First-principles data

formula, space group, case, theory, surface energy [J/m2]
Y4SeS2, R-3m, "(10-11) surface, 6.6 Å film", PET-OMat-S (machine-learned potential), 0.93